r2SCAN predicts that HfTa₃C₄ (Pm3̄m) has a resistivity ρ at 300 K of 19.7 μΩ-cm.